First-principles data

Crystal	Method	Remark	Result
Au_1 on Al(100)	RPBE	the same calculation in r2SCAN+rVV10 missed its lab check on barriers	adatom migration barrier for hopping in the most favorable direction 0.744 eV; E_exch, barrier for swapping with a top-layer atom 0.420 eV
single adatom of Co on Cu(111) with one quarter of its top-layer sites taken by Ti	RPBE	not checked against measurements; the search for paths was incomplete; the adatom is metastable, as it's lower once it enters or rearranges the surface; functionals disagree on its spin; the added element's arrangement is assumed	adatom migration barrier for hopping in the most favorable direction 0.431 eV
Fe_1 on Ta(100)	RPBE	the same calculation in r2SCAN+rVV10 missed its lab check on barriers; functionals disagree on its spin	adatom migration barrier for hopping in the most favorable direction 1.229 eV
single H adatom on one-layer MoSe2	r2SCAN+rVV10	this method missed its lab check on barriers; it may desorb before it hops	adatom migration barrier for hopping in the most favorable direction 1.099 eV
a single Ru adatom on one layer of pseudomorphic Cu on Pt(111)	r2SCAN+rVV10	not checked against measurements; the search for paths was incomplete; the adatom is metastable, as it's lower once it enters or rearranges the surface; it's partly embedded in the top layer; functionals disagree on its spin; the added element's arrangement is assumed	adatom migration barrier for hopping in the most favorable direction 0.172 eV; E_exch, barrier for swapping with a top-layer atom 0.058 eV
a single Pt adatom on Mo(110) under 1.5% of biaxial compression	RPBE	not checked against measurements	adatom migration barrier for hopping in the most favorable direction 0.508 eV
Sn_1 on Ru(10-10)	RPBE	the same calculation in r2SCAN+rVV10 missed its lab check on barriers; the program warned about an electronic state; the slab's magnetism may be an artefact	adatom migration barrier for hopping in the most favorable direction 0.238 eV; hopping diffusion barrier along the second easiest direction 0.970 eV
Nb_1 on Rh(111)	GGA-PBEsol	the same calculation in r2SCAN+rVV10 missed its lab check on barriers	adatom migration barrier for hopping in the most favorable direction 0.392 eV